crystal	space group	theory	bulk modulus [GPa]
RhSi<sub>4</sub>As<sub>4</sub>	P1	DFT-r2SCAN	91
La<sub>5</sub>Si<sub>3</sub>N<sub>9</sub>	Cmce	DFT-r2SCAN	144
defect chalcopyrite zinc indium selenide	-	r2SCAN+rVV10	38
Sc<sub>5</sub>PS<sub>5</sub>	C2/m	DFT-r2SCAN	89
Bi4FeS7	C2/m	DFT-r2SCAN	38
C<sub>9</sub>H<sub>13</sub>ClN<sub>2</sub>O<sub>2</sub>	P-1	r2SCAN+rVV10	12
Y<sub>5</sub>Rh<sub>4</sub>In	P4/mmm	DFT-r2SCAN	97
Ag<sub>5</sub>Zn<sub>6</sub>	Immm	DFT-r2SCAN	95